First-principles data

formula & space group & system & theory & calculated bandgap energy [eV] & experimental value \\
\hline
Co₆AgIr & P-6m2, #187 & 1 + 1 superlattice & PBEsol & 0.00 & - \\
ScLuO₃ & P3m1, #156 & - & PBEsol0 & 6.06 & - \\
wurtzite CdSe & - & - & rSCAN & 1.13 & band gap 1.74 eV (300 K) \\
KNaTaNbO₆ & R3, #146 & 1 + 1 superlattice & HSE06@PBE & 4.07 & - \\